non-crystalline In–Ga–Zn oxide with [In]:[Ga]:[Zn] = 2:3:1, Ga atom (bonded to 4 O at 1.82 to 1.90 Å), pristine structure from quench run 5; r2SCAN (remark: such values missed their lab check; a learned potential made the glass); quadrupole coupling C_Q of ⁷¹Ga 15.6 MHz; field-gradient asymmetry η 0.59
ScAl [Pm-3m], freestanding (111) thin film (t = 0.49 nm), thickness 5 atomic layers, two Al-terminated surfaces, T = 300 K, I ∥ [10-1]; RPBE on rescaled r²SCAN geometries (remark: not checked against measurements; partly reconstructed from the ideal cut; functionals differ widely on its moments); ballistic conductance per width 3.52 G₀/nm; ballistic conductance per cross-sectional area 0.554 ×10¹⁵ S/m²; ratio to the bulk's ballistic conductance per area 1.43; ratio to the bulk's conductivity (at the same constant relaxation time) 0.862